Calculated properties

CHGNet 0.3.0 (machine-learned potential) gives a nanosheet of PdTa2S6 (+0.8% equibiaxial in-plane strain) an energy relative to the unstrained cell of 0.878 meV/atom and a mean in-plane stress, positive in tension of 0.486 N/m.
PET-OMat-S (machine-learned potential) gives SnHfO4 (P2_1/m) (+1% (010) biaxial strain) an energy relative to the unstrained cell of 1.727 meV/atom and a mean in-plane stress, positive in tension of 2.263 GPa.
PBEsol predicts that BaSrHfTiO6 (Pmmm) (+1.5% uniaxial strain along [001]) has an energy relative to the unstrained cell of 2.567 meV/atom and a uniaxial stress, positive in tension of 4.185 GPa.
CHGNet 0.3.0 (machine-learned potential) gives VWHf2O8 (Cmmm) (+1% (100) biaxial strain) an energy relative to the unstrained cell of 2.710 meV/atom and a mean in-plane stress, positive in tension of 3.561 GPa.
MACE-MPA-0 (machine-learned potential) gives BaCoFeAs2 (I-4m2) (-1% biaxial strain in the (001) plane) an energy relative to the unstrained cell of 0.979 meV/atom and a mean in-plane stress, positive in tension of -0.802 GPa.
CHGNet 0.3.0 (machine-learned potential) predicts that a nanosheet of TiSSe (uniaxial strain ε_yy = +3%, y in-plane and ⊥ shortest lattice vector) has an energy relative to the unstrained cell of 2.837 meV/atom and a uniaxial stress, positive in tension of 0.835 N/m.
PBEsol predicts that NbTaAsP (Imm2) (+1% (100) biaxial strain) has an energy relative to the unstrained cell of 3.141 meV/atom and a mean in-plane stress, positive in tension of 3.077 GPa.
GFN1-xTB (tight binding) predicts that BN (F-43m) (+2% biaxial strain in the (001) plane) has an energy relative to the unstrained cell of 11.95 meV/atom and a mean in-plane stress, positive in tension of 15.81 GPa.
SevenNet-0 (machine-learned potential) predicts that TaGaCGe (P3m1) (+2% (0001) biaxial strain) (remark: doubtful: it relaxed to a cell whose proportions differ from the given one's by over 8%) has an energy relative to the unstrained cell of 4.683 meV/atom and a mean in-plane stress, positive in tension of 2.202 GPa.
PBE+D3(BJ) predicts that PbSiCl6 (P312) (under +2.25% shear between [11-20] and [0001]) has an energy relative to the unstrained cell of 0.013 meV/atom and a shear stress of 0.006 GPa.
PET-MAD-S 1.6 (machine-learned potential) gives Ge3Si2C7 (Cm) (+2.4% (100) biaxial strain) an energy relative to the unstrained cell of 14.67 meV/atom and a mean in-plane stress, positive in tension of 7.809 GPa.
PBE predicts that Ni3PtSi4 (Pmc2_1) (+3% (001) biaxial strain) (remark: doubtful) has an energy relative to the unstrained cell of 13.85 meV/atom.